formula; case; theory; remark; shortest Al-O bond distance [Å]; longest Al–O bond length [Å]; Al–S bond length to the adsorbate [Å]
am-Al2O3 with a surface OH concentration of 7.2 per nm²; "surface Al atom (bonded to 5 O, and to S of the adsorbate; 2.0 Å below the adsorbate-free surface's top heavy atom) beside intact adsorbed HexSH, at a coverage of 0.45/nm²"; r²SCAN+rVV10; "one small patch, and a learned potential made the glass; the surface is metastable, as it has a lower form"; 1.83; 2.05; 2.57